According to PBEsol, HgBe2SSe2 [P3m1] has a Debye temperature (elastic) of 291.4 K.
According to r2SCAN, ordered Sn0.25Ge0.75 [P3m1] (uniaxial strain ε = -1% along [11-20]) has a cell parameter a of 4.160 Å, a c lattice constant of 6.889 Å, a density ρ of 5.449 g/cc, an average nearest-neighbour interatomic distance of 2.509 Å, a d_min(Sn–first shell) of 2.586 Å and a maximum first-shell Sn–neighbour separation r_max of 2.659 Å.
At the HSE06 level, La2InGe [P4/mmm] shows an incompressibility of 57 GPa.
According to HSE06, Li2BaCaSb2 [P-3m1] has a calculated smallest direct gap of 1.370 eV.
According to rMS-RPBEl, Zr4CuGaC2 [P-6m2] has a N(E) within ~0.2 eV of EF of 0.535 states/eV per atom.
At the SCAN level, ordered Ca0.25Ba0.75 [Fm-3m] shows a volume of 58 A^3/atom.
At the r2SCAN level, LiNbO3-type MgSiO3 (external pressure of 3 GPa) shows a ΔV/V of -1.192 %.
According to PBEsol, Pt6InSi [P4/mmm] has a ΔEf of -0.4 eV per atom.
At the HSE06 level, Cs2Rb2BeP2 [R-3m] shows a volume of 39 A^3/atom.
At the PBEsol level, SrInAlGe2 [P3m1] shows a ρλ product along [001] of 104.2 10⁻¹⁶ Ω m², a ν_VRH of 0.261, a longitudinal sound velocity vl (polycrystalline) of 4.251 km/s, a S-wave velocity of the polycrystalline material of 2.418 km/s and a Debye temperature (elastic) of 275.9 K.
According to LDA, VIrGe [F-43m] has a ν_VRH of 0.354, a longitudinal sound velocity vl (polycrystalline) of 5.271 km/s, a S-wave velocity of the polycrystalline material of 2.505 km/s and a Debye temperature (elastic) of 335.1 K.
According to r2SCAN, ordered Sc0.875In0.125N [Cmmm] has a mh* (harmonic average over directions) of 0.410 m₀.
At the optB88-vdW level, Ba2AuCu [R3m] shows an incompressibility of 20 GPa.
At the HSE06 level, Ba3SnS4 [Pmm2] (at 6 GPa) shows a calculated VBM–CBM gap of 1.4 eV.
According to r2SCAN, Be2TeO [P-4m2] (remark: doubtful: the cell and its end members may not have kept one structure) has an excess enthalpy over a mechanical mixture of F-43m BeTe and F-43m BeO of 757.0 meV per atom.
According to r2SCANh, Mn3Mg2STe4 [R3m] (remark: not the ground state) has a maximum local spin moment of 4.658 μB.